Calculated properties

BaMgAuGa2 in Imm2, (100) surface, 4.5 Å film; r2SCAN+SOC; workfunction: 2.5 eV
U2Co3Si in P63/mmc, (10-10) surface, 8.7 Å film; DFT-PBEsol; workfunction: 3.5 eV
IrRhZn$_{4}$Si$_{2}$, slab cut parallel to the (11$\bar{2}$0) plane, t ≈ 8 Å, outermost Ir atoms replaced with Co; vdW-DF-C09; workfunction: 4.6 eV
tetragonal BaMg$_{2}$Si$_{2}$ in No. 139, (100) face, slab thickness = 9.2 Å; r2SCAN+SOC; workfunction: 3.0 eV
tetragonal HfV$_{2}$WN$_{2}$ in No. 99, (110) face, slab thickness = 8.7 Å; DFT (r2SCAN); workfunction: 3.7 eV
trigonal LaCu$_{2}$P$_{2}$ in No. 164, (10$\bar{1}$1) face, slab thickness = 12.1 Å; HISS; workfunction: 4.4 eV
tetragonal CaHf$_{4}$Zn$_{5}$ in No. 123, (110) face, slab thickness = 7.0 Å; DFT-PBEsol; workfunction: 4.0 eV
monoclinic Mo$_{3}$IrPt$_{2}$ in No. 10, (100) face, slab thickness = 9.7 Å; DFT (LDA); workfunction: 5.2 eV
tetragonal Mg$_{5}$Pd$_{4}$Sn in No. 123, (110) face, slab thickness = 8.8 Å; DFT-PBEsol; workfunction: 4.1 eV
Ba2Mg6In in C2/m, (100) surface, 15.9 Å film; HISS; workfunction: 2.6 eV
Fe2Pt2Ni5 in C2/m, (001) surface, 12.5 Å film; r2SCAN+rVV10; workfunction: 5.1 eV
orthorhombic UMoC$_{2}$ in No. 62, (100) face, slab thickness = 11.2 Å; hybrid DFT (HSE06); workfunction: 3.8 eV
tetragonal SrAu$_{2}$Zn$_{2}$ in No. 129, (100) face, slab thickness = 6.8 Å; DFT (r2SCAN); workfunction: 3.6 eV
RhCu2In in I-4m2, (100) surface, 7.8 Å film; DFT (r2SCAN); workfunction: 4.4 eV
PdZrWSe$_{6}$, Sb-on-Se substitution (site 4 of 6) in a sheet, 1/18 substitution; DFT (LDA) (remark: doubtful); workfunction: 5.6 eV
tetragonal Ca$_{4}$Mg in No. 87, (110) face, slab thickness = 20.3 Å; hybrid DFT (HSE06); workfunction: 2.9 eV
tetragonal Cs$_{2}$TcBr$_{4}$I$_{2}$ in No. 139, (100) face, slab thickness = 7.8 Å; DFT (r2SCAN); workfunction: 5.6 eV
rhombohedral Mg$_{2}$Sc$_{2}$Pt$_{3}$ in No. 166, (11$\bar{2}$0) face, slab thickness = 9.1 Å; HISS; workfunction: 3.8 eV
trigonal Sc$_{2}$C in No. 164, (11$\bar{2}$0) face, slab thickness = 8.2 Å; HSEsol; workfunction: 3.0 eV
Sc6As2S in C2/m, (110) surface, 7.0 Å film; DFT (LDA); workfunction: 3.5 eV
V6Ga2C in I4/mmm, (101) surface, 13.2 Å film; DFT (r2SCAN); workfunction: 4.3 eV
tetragonal Y$_{8}$Al in No. 139, (110) face, slab thickness = 22.1 Å; rMS-RPBEl; workfunction: 2.8 eV
tetragonal MnFe$_{3}$PtNi$_{3}$ in No. 99, (110) face, slab thickness = 7.3 Å; WC; workfunction: 4.4 eV
Au$_{3}$Cu, slab cut parallel to the (0001) plane, film thickness ca. 12 Å, {0001} surface in the underlying hexagonal setting, Ag substitution at the outermost Au positions; DFT-PBEsol; workfunction: 4.9 eV
orthorhombic VCoSi in No. 62, (001) face, slab thickness = 13.5 Å; BLYP; workfunction: 3.7 eV
tetragonal Zr$_{2}$Co$_{2}$Au in No. 127, (100) face, slab thickness = 10.3 Å; hybrid DFT (HSE06); workfunction: 3.6 eV
monoclinic Sr$_{2}$ZnAl$_{3}$ in No. 8, (010) face, slab thickness = 7.0 Å; hybrid DFT (HSE06); workfunction: 3.1 eV
monoclinic La$_{3}$NPBi in No. 11, (001) face, slab thickness = 9.3 Å; DFT-PBEsol; workfunction: 2.9 eV
ZrMnGe, slab cut parallel to the (001) plane, about 14 Å thick, orientation given in the ordered crystal's axes, with hafnium in place of the outermost zirconium; DFT (r2SCAN) (remark: doubtful); workfunction: 3.3 eV
trigonal Pt$_{2}$ZnGe$_{2}$ in No. 164, (11$\bar{2}$0) face, slab thickness = 8.6 Å; hybrid DFT (HSE06); workfunction: 4.5 eV
rhombohedral V$_{3}$Cr$_{4}$ in No. 160, (11$\bar{2}$0) face, slab thickness = 8.1 Å; r2SCAN+rVV10; workfunction: 4.9 eV
Zr2Ta2WC5 in C2/m, (100) surface, 4.6 Å film; r2SCAN+SOC; workfunction: 4.7 eV